Simulation summary

1. monoclinic HfO₂(001) (aminated, bridging NH₂: 3.8 nm⁻², bridging OH: 3.8 nm⁻²), bis(ethylcyclopentadienyl)ruthenium adsorbed, surface cell area 1.06 nm², p = 10 Pa: transition-state theory on HSE06-D3(BJ)//r2SCAN+rVV10 (remark: not checked against measurements; crowded by its periodic images; the slab has a lower form) base-10 logarithm of the equilibrium fractional coverage of the intact adsorbate at 250 °C, without reactions -3.2
2. Cu(111) (clean surface), reaction Ru(dmpd)2 → C14H21Ru* + H* (by C-H scission; Ru(dmpd)2 = bis(2,4-dimethylpentadienyl)ruthenium) at a full inhibitor layer of butanethiol (bound by BuSH → C4H9S* + ½ H2; 6.1 per nm²), surface cell area 1.48 nm², p = 10 Pa: transition-state theory on r2SCAN+rVV10 (remark: not checked against measurements; a surface atom is drawn up, over an unknown barrier; from a constrained structure, not a true saddle; with estimated vibrations) lg(A/s⁻¹) for the forward reaction of the adsorbed reactant, T = 250 °C 14.4, log10 of the rate constant from the adsorbed state in s⁻¹ at 250 °C -34.8